Simulation summary

Ta2Nb3VAsP5 in No. 8
functional: SevenNet-0 (machine-learned potential)
K0: 160 GPa

Ti5Pt3 in Cmmm
functional: DFT-HSE06
K0: 188 GPa

Lu2Ir3Ga in No. 166
functional: DFT-PBEsol
K0: 190 GPa

ordered Sc0.75In0.125Ga0.125N in No. 160
functional: DFT-PBEsol
K0: 210 GPa

Sc2AgGa3 in P3m1
functional: PET-OMat-S (machine-learned potential)
K0: 80 GPa

PbSi5 in No. 44
functional: DFT-PBEsol
K0: 76 GPa

ordered In0.25Al0.75P0.5Sb0.5 in No. 8
functional: DFT-PBEsol
K0: 63 GPa

In3Ga4P4As3 in No. 160
functional: PET-OMat-S (machine-learned potential)
K0: 60 GPa

ordered Mg0.125Hg0.875S0.125Se0.875 in No. 156
functional: DFT-PBEsol
K0: 51 GPa

BaSr3Li3AgAs4 in No. 8
functional: PET-MAD-S 1.6 (machine-learned potential)
K0: 44 GPa

La2RuLi3 in No. 166
functional: SevenNet-0 (machine-learned potential)
remark: doubtful: the cell is unstable against strain in DFT
K0: 56 GPa

RbKCd2Sb2 in P-3m1
functional: DFT-PBEsol
K0: 24 GPa

Sc4Te7Se in Cm
functional: PET-OMat-S (machine-learned potential)
K0: 49 GPa

K2ThI6 in P-31m
functional: HSE06+D3(BJ)
K0: 10 GPa

ordered KCuS0.5Se0.5 in No. 38
functional: DFT-PBEsol
K0: 19 GPa

Lu2NbPO8 in No. 111
functional: MACE-MPA-0+D3(BJ) (machine-learned potential)
K0: 176 GPa